DFT results

crystal; system; method; remark; result
platinum replacing one silicon atom 4.5 Å beneath the tetragonal MoSi2(110) surface terminated by molybdenum and silicon; -; r²SCAN+rVV10 on rescaled rev-vdW-DF2 geometries; the same calculation in rev-vdW-DF2 missed its lab check on pure metals; E_sub (Pt replacing Si, solid Pt and Si as references) 2.52 eV
Ir substituting for one Ti atom 1.3 Å beneath the Si-terminated (021) surface of C49-TiSi2; a<c<b cell choice; r²SCAN+rVV10 on rescaled rev-vdW-DF2 geometries; "the same calculation in rev-vdW-DF2 missed its lab check on pure metals; the real surface would probably be partly covered by its own adatoms"; "E_sub (Ir replacing Ti, solid Ir and Ti as references) 1.37 eV; segregation energy E_seg with respect to the same type of site at a depth of 4.5 Å (negative if this site is favoured) -0.96 eV"
Li substituting for W in amorphous W2C; averaged over sites; RPBE on r²SCAN geometries; "not checked against measurements; a learned potential made the glass"; energy of substitution with Li and W chemical potentials taken from the bulk elements -0.19 eV
substitutional Br on one Al site 5.7 Å below the Al-terminated NiAl(100) surface; -; RPBE on rescaled rev-vdW-DF2 geometries; "the same calculation in rev-vdW-DF2 missed its lab check on pure metals; the clean slab may be magnetic"; E_sub (Br from HBr(g) − ½H2(g), Al to Al(s)) 4.91 eV
Be substituting for Ta in amorphous Ni50Ta50; averaged over sites; PBEsol on r²SCAN geometries; "not checked against measurements; a learned potential made the glass; only 2 sites gave a value"; energy of substitution with Be and Ta chemical potentials taken from the bulk elements -0.01 eV
K on Ta's site in amorphous Ta50N32O18; mean over sites; RPBE on r²SCAN geometries; "not checked against measurements; a learned potential made the glass"; energy of substitution with K and Ta chemical potentials taken from the bulk elements 3.42 eV
Ga substituting for Ta in amorphous Ta50Si20N30; averaged over sites; RPBE on r²SCAN geometries; "not checked against measurements; a learned potential made the glass"; energy of substitution with Ga and Ta chemical potentials taken from the bulk elements 1.50 eV
single iridium atom substituted into the copper lattice 3.7 Å beneath the (110) face; -; rev-vdW-DF2; this method missed its lab check on pure metals; E_sub (Ir replacing Cu, solid Ir and Cu as references) 0.23 eV
ferromagnetic Ni(100) with one Ni atom at a depth of 1.7 Å replaced by Si; -; r²SCAN+rVV10 on rescaled rev-vdW-DF2 geometries; the same calculation in rev-vdW-DF2 missed its lab check on pure metals; "Si_Ni defect formation energy (μ_Si from solid Si, μ_Ni from ferromagnetic bulk Ni) -1.49 eV; segregation energy E_seg with respect to the same type of site at a depth of 5.2 Å (negative if this site is favoured) 0.07 eV"
Pt in place of one Ti atom 1.1 Å below the Si/Ti-terminated Ti5Si3(0001) surface; -; RPBE on rescaled rev-vdW-DF2 geometries; the same calculation in rev-vdW-DF2 missed its lab check on pure metals; "E_sub (Pt replacing Ti, solid Pt and Ti as references) -0.01 eV; segregation energy E_seg with respect to the same type of site at a depth of 3.8 Å (negative if this site is favoured) -0.09 eV"
single rhodium atom substituted into the tantalum lattice 2.2 Å beneath the (110) face; -; rev-vdW-DF2; this method missed its lab check on pure metals; "E_sub (Rh replacing Ta, solid Rh and Ta as references) -0.89 eV; segregation energy E_seg with respect to the same type of site at a depth of 4.6 Å (negative if this site is favoured) 0.48 eV"
Be substituting for Ta in amorphous Ta4N5; averaged over sites; PBEsol on r²SCAN geometries; "not checked against measurements; a learned potential made the glass"; energy of substitution with Be and Ta chemical potentials taken from the bulk elements 0.78 eV
Si-terminated ZrSi2(021) with one Si atom in the surface plane replaced by Ta; cell axes ordered c < a < b; r²SCAN+rVV10 on rescaled rev-vdW-DF2 geometries; the same calculation in rev-vdW-DF2 missed its lab check on pure metals; "E_sub (Ta replacing Si, solid Ta and Si as references) 3.02 eV; segregation energy E_seg with respect to the same type of site at a depth of 5.6 Å (negative if this site is favoured) 1.11 eV"
single palladium atom substituted into the ruthenium lattice 0.7 Å beneath the (10-10) face; -; rev-vdW-DF2; this method missed its lab check on pure metals; "E_sub (Pd replacing Ru, solid Pd and Ru as references) 0.05 eV; segregation energy E_seg with respect to the same type of site at a depth of 4.6 Å (negative if this site is favoured) -0.40 eV"
single Cu-for-Ti substitution 0.8 Å under the mixed Si–Ti termination of TiSi(210); b < c < a setting; RPBE on rescaled rev-vdW-DF2 geometries; the same calculation in rev-vdW-DF2 missed its lab check on pure metals; "E_sub (Cu replacing Ti, solid Cu and Ti as references) 1.95 eV; segregation energy E_seg with respect to the same type of site at a depth of 5.1 Å (negative if this site is favoured) -0.80 eV"
one hydrogen atom replacing silicon 2.1 Å into CsCl-type RuSi from the (110) facet terminated by ruthenium and silicon; H at the side of the vacancy, vacancy formation included; RPBE on rescaled rev-vdW-DF2 geometries; the same calculation in rev-vdW-DF2 missed its lab check on pure metals; "substitutional formation energy of H on the Si site relative to ½ H2(g) and bulk Si 1.93 eV; segregation energy E_seg with respect to the same type of site at a depth of 4.2 Å (negative if this site is favoured) 0.13 eV"
Mg substituting for Ru in amorphous Ru46W28N26; averaged over sites; RPBE on r²SCAN geometries; "not checked against measurements; a learned potential made the glass; the glass settled further at some sites; only 2 sites gave a value"; energy of substitution with Mg and Ru chemical potentials taken from the bulk elements -0.16 eV
single Pd-for-Si substitution 1.6 Å under the mixed Ni–Si termination of NiSi(010); b < a < c setting; r²SCAN+rVV10 on rescaled rev-vdW-DF2 geometries; "the same calculation in rev-vdW-DF2 missed its lab check on pure metals; a host atom moved far off its site"; "E_sub (Pd replacing Si, solid Pd and Si as references) 0.80 eV; segregation energy E_seg with respect to the same type of site at a depth of 5.0 Å (negative if this site is favoured) -0.77 eV"
Rh in place of one W atom 4.6 Å below the W(100) surface; -; RPBE on rescaled rev-vdW-DF2 geometries; the same calculation in rev-vdW-DF2 missed its lab check on pure metals; E_sub (Rh replacing W, solid Rh and W as references) 0.70 eV
Sc in place of one Ti atom 1.3 Å below the Al-terminated Al3Ti(110) surface; -; BEEF-vdW on rescaled rev-vdW-DF2 geometries; the same calculation in rev-vdW-DF2 missed its lab check on pure metals; "E_sub (Sc replacing Ti, solid Sc and Ti as references) 0.18 eV; segregation energy E_seg with respect to the same type of site at a depth of 4.0 Å (negative if this site is favoured) -0.02 eV"
Zr substituted for one Ta atom 3.7 Å beneath the N-terminated (10-11) surface of ε-TaN; -; rev-vdW-DF2; this method missed its lab check on pure metals; E_sub (Zr replacing Ta, solid Zr and Ta as references) -1.09 eV
Zr in place of one Si atom 4.2 Å below the Si-terminated TaSi2(10-12) surface; -; rev-vdW-DF2; this method missed its lab check on pure metals; E_sub (Zr replacing Si, solid Zr and Si as references) 1.72 eV
single palladium atom substituted into the rhodium lattice 4.3 Å beneath the (111) face; -; rev-vdW-DF2; this method missed its lab check on pure metals; E_sub (Pd replacing Rh, solid Pd and Rh as references) 0.30 eV
Zr occupying a single Si vacancy 1.4 Å below the MnP-type RhSi(011) surface with Si termination; b < a < c setting; RPBE on rescaled rev-vdW-DF2 geometries; "the same calculation in rev-vdW-DF2 missed its lab check on pure metals; a whole plane shifted sideways, so it may depend on the slab's size"; E_sub (Zr replacing Si, solid Zr and Si as references) 1.24 eV